DFT results

compound & symmetry & system & theory & remark & result \\
\hline
MgPtPd2 & P4/mmm & Zn substituting for Pd, 1 in 16 & r2SCAN+rVV10+SOC & doubtful: it includes the strain energy of another functional's geometry & substitution energy -0.76 eV \\
YCo2BGe(100) surface & No. 107 & d_slab = 5.6 Å & MACE-MPA-0 (machine-learned potential) & - & surface formation energy 1.80 J m⁻² \\
Ru6Al5P & No. 71 & - & SevenNet-l3i5 (machine-learned potential) & - & incompressibility 217 GPa \\
PtNi3 & C2/m & (010) surface, 7.8 Å film & hybrid DFT (HSE06) & doubtful: the cells may be in different spin or electronic states, so their differences needn't come from the stated change & density of states N(E) averaged over approximately E_F ± 0.2 eV 0.203 states/eV per atom; spin polarization near E_F -16.85 %; maximum atom-resolved spin moment 1.189 μ_B \\